First-principles data

With r2SCAN, we obtain for B2 AuZn (space group Pm-3m) a volumetric mass density of 13.93 g/cc, an energy above the lowest-energy combination of other phases of 14 meV/atom, an E_coh of 2.64 eV per atom and a density of states at the Fermi energy of 0.23 per eV per atom. With scattering in proportion to the density of states in r2SCAN with spin-orbit coupling, we obtain for LuCuTe2 (space group P3m1) (temperature: 600, doping: 20) a thermoelectric power for 10²⁰ electrons/cm³ at 600 K assuming a relaxation time inversely proportional to the density of states of -284 uV/K and a S (p = 10²⁰ cm⁻³, T = 600 K, τ⁻¹ ∝ DOS) of 85 uV/K. With r2SCAN+rVV10, we obtain for chalcopyrite zinc tin antimonide an electric field gradient Vzz at the Sb site of -26.06 10²¹ V/m², an antimony quadrupole asymmetry parameter of 0.60 and a ¹²¹Sb NQR frequency ν2 (±3/2 ↔ ±5/2) of 96.68 MHz. With DD-RSH-CAM, we obtain for KNa2BP2 (space group I4/mmm) a calculated minimum direct energy gap less the fundamental gap with the dielectric-dependent range-separated hybrid DD-RSH-CAM of 0.01 eV.